Calculated properties

orthorhombic NbW2B3 in Cmcm
functional: r²SCAN+D4
B0: 336 GPa

orthorhombic Hf3GaN in Cmcm
functional: PBEsol
B0: 170 GPa

V6CoAl in Pm-3
functional: r2SCAN
B0: 199 GPa

Ca2ZnSb2O8 in C2/m
functional: r²SCAN+rVV10
B0: 120 GPa

monoclinic Mn5Fe3Si16 in Cm
functional: r2SCAN
B0: 168 GPa

rhombohedral Sr3SnS4 in R3m
functional: r²SCAN+rVV10
B0: 48 GPa

tetragonal TiNb4O5 in P4/mmm
functional: PBEsol
B0: 258 GPa

trigonal KAu8Ga14 in P-3m1
functional: r²SCAN+rVV10
B0: 68 GPa